DFT results

Compound	System	Functional	Remark	Quadrupole coupling C_Q of ¹⁷O [MHz]	Field-gradient asymmetry η
amorphous InGaZnO4	O atom (neighbours Ga at 1.84 Å (which has 4 O), Zn at 1.93 Å (4 O), Zn at 2.05 Å (4 O); 2.95 Å from the defect) at an O vacancy (charge 0; the missing O was bonded to 1 Ga and 3 Zn; nearest metals Zn at 1.7 Å, Zn at 1.8 Å, Ga at 1.8 Å, Zn at 2.6 Å and In at 3.4 Å)	LAK on r²SCAN geometries	such values missed their lab check; a learned potential made the glass	-3.16	0.74